r²SCAN, from the optical spectrum run on Mn₆Ni₁₆Si₇ G-phase finished: ħω_p (Drude) = 1.90 eV